Calculated properties

Q: What does DFT (r2SCAN) give for ScIn₂N₃ in Pc?
A: The ρ is 6.18 g cm⁻³, the formation energy with respect to competing phases is 100 meV/atom, the atomization energy per atom is 4.56 eV atom⁻¹ and the total density of states (TDOS) at EF is 0.07 per eV per atom.